{"compound": "crystalline W3NbC4 on amorphous HfO2 with 2 O/nm² between them", "method": "r2SCAN meta-GGA", "remark": "a learned potential made the glass; this method failed its lab check", "eWF [eV]": 4.821}
{"compound": "SnS2 on WSeTe", "method": "r2SCAN+rVV10", "remark": "unreliable, as it has next to no gap", "binding energy Eb [meV/Å^2]": 14.96, "interlayer distance d [Å]": 3.682, "interfacial dipole step ΔV [eV]": 0.277}
{"compound": "crystalline Ni3Ta on amorphous ZrO2 with 7 O/nm² between them", "method": "r2SCAN meta-GGA", "remark": "a learned potential made the glass", "work function of the separated electrode [eV]": 5.290, "rigid work of separation [J/m2]": 3.653}
{"compound": "P43212 Cu2S (102) deposited on Pnma GeSe (100)", "method": "r2SCAN+rVV10", "work of separation [J/m2]": 0.55, "closest atomic contact across the interface [Å]": 2.36, "interface dipole barrier [eV]": 1.08}
{"compound": "Hf0.7Ta0.3O1.84N0.2/GaN", "method": "r2SCAN with hybrid band edges", "remark": "a learned potential made the glass; this method failed a lab check: barrier for electrons", "CBO (Hf0.7Ta0.3O1.84N0.2 relative to GaN) [eV]": 1.264}
{"compound": "film of Ta (110) on NaCl (001)", "method": "r2SCAN+rVV10", "remark": "this method failed a lab check: a work of adhesion's change between two substrates", "work of separation [J/m2]": 0.38, "work of adhesion (capped at twice the metal surface energy) [J/m2]": 0.38, "Young contact angle θY [deg]": 150}
{"compound": "Fm-3m PtSn2 (111) deposited on P6/mmm LaZn5 (0001)", "method": "r2SCAN+rVV10", "work of separation [J/m2]": 1.82, "closest atomic contact across the interface [Å]": 2.67, "contact potential difference Φ(PtSn2) − Φ(LaZn5) [eV]": -0.39}
{"compound": "Fdd2 PdF4 (010)/P212121 BaGeO3 (001) heterointerface", "method": "r2SCAN+rVV10 with HSE06 band edges", "valence band offset ΔEv (positive if lower in BaGeO3) [eV]": -1.28, "conduction band offset ΔEc (positive if lower in BaGeO3) [eV]": -3.83}
{"compound": "Y dopant on the interfacial Co site of the CoSi2(001)/Si(001) contact, sevenfold interface structure", "system": "1.69·10¹⁴ at./cm²", "method": "r2SCAN meta-GGA", "remark": "another sort of site lies lower; the contact is strongly strained; a lone dopant may differ; an idealized interface; this method failed its lab check", "ΔE_seg (CoSi2 bulk → interface) [eV]": -4.44}
{"compound": "AlGaN2 (0001) covered by Ti3Rh5", "method": "r2SCAN meta-GGA", "interface energy [J/m2]": 1.83}
{"compound": "largely disordered Ba3Y in contact with HfSiO4, interfacial oxygen 2 nm⁻²", "method": "r2SCAN meta-GGA", "remark": "a learned potential made the glass", "work function of the separated electrode [eV]": 2.405, "rigid work of separation [J/m2]": 2.719}
{"compound": "P4/nmm BiOBr (001) deposited on Imma SiB3 (110)", "method": "r2SCAN+rVV10", "work of separation [J/m2]": 0.76, "closest atomic contact across the interface [Å]": 2.02, "interface dipole barrier [eV]": 0.15}